Simulation summary

Formula; Symmetry; Method; Result
V5Cr4Ru; P4/mmm; r2SCAN; Ru local moment 0.30 Bohr magnetons
hafnium indium nitride Hf6In2N; P-3m1; r2SCAN; Hf local moment 0.07 Bohr magnetons
Sr-Ca-Mg-Pd compound SrCa2MgPd; P4/mmm; r2SCAN; "Sr local moment 0.11 Bohr magnetons; Pd local moment 0.06 Bohr magnetons"
Cr2SeSCl2; Pmm2; r2SCAN+rVV10; "Se local moment -0.14 Bohr magnetons; S local moment -0.13 Bohr magnetons"
Ba-Pd-In compound Ba4PdIn3; Pmm2; r2SCAN; Pd local moment 0.05 Bohr magnetons
SrCo(SO4)2; R-3; r2SCAN+U; Co local moment 2.66 Bohr magnetons
rubidium copper scandium chloride RbCuScCl6; C2; r2SCAN+rVV10; Cu local moment 0.59 Bohr magnetons
Ni2PdPt; Cmmm; r2SCAN; "Ni local moment 0.97 Bohr magnetons; Pd local moment 0.34 Bohr magnetons; Pt local moment 0.36 Bohr magnetons"
Rh-Pt-Cu compound RhPt3Cu2; P4/mmm; r2SCAN; "Rh local moment 0.96 Bohr magnetons; Cu local moment 0.06 Bohr magnetons"
Fe-Zn compound Fe3Zn4; P6_3/m; r2SCAN; Fe local moment 2.76 Bohr magnetons
Sc-Hf-Co compound Sc2HfCo9; R-3m; r2SCAN; "Sc local moment -0.39 Bohr magnetons; Hf local moment -0.35 Bohr magnetons"
sodium manganese neptunium telluride Na3MnNp2Te6; C2/m; r2SCAN+rVV10; "Mn local moment 4.49 Bohr magnetons; Np local moment 3.67 Bohr magnetons"